{"formula": "hydroxylated m-HfO2(-111) surface (OH coverage: 2.3 nm⁻² terminal, 2.3 nm⁻² bridging)", "case": "band of the antisymmetric Mo-O stretch of O bonded to Hf and Mo (mixed with the bend of OH bonded to two Hf; 3 modes per cell) at the reacting site after the step O-H* + MoO2Cl2 → O-MoO2Cl* + HCl, 1.3 nm² surface cell", "xc": "PBEsol", "remark": "such values missed their lab check in r2SCAN+rVV10; the product may have lower forms", "harmonic wavenumber (intensity-weighted mean) [cm-1]": 852}